{"formula": "Al2 N5 Sb3", "sg": "I-4m2", "xc": "r2SCAN", "lowest Γ-point phonon frequency excluding acoustic modes (imaginary reported as negative) [cm⁻¹]": -38.93}
{"formula": "Sb2 Sn1 Te4", "sg": "R-3m", "xc": "rVV10", "lowest Γ-point phonon frequency excluding acoustic modes (imaginary reported as negative) [cm⁻¹]": 32.96}